Formula & Case & Theory & no-phonon line energy for hole trapping by the defect in charge state +1 [eV] & Relaxation energy for hole capture in charge state +1 [eV] & Average phonon energy ⟨ħω⟩ for hole trapping at a defect of charge +1 [meV] & Huang–Rhys factor S (lower bound, hole capture, q = +1) & Classical activation barrier to radiationless hole capture at a centre of charge +1 [eV] & PL band maximum ħω_max for radiative capture of a VBM hole in charge state +1 [eV] \\
\hline
LiNbO3-type TaLiO3 & substitutional Sc on the Li site & DD-RSH-CAM & 5.94 & 0.93 & 88 & 10.6 & 6.77 & 5.01 \\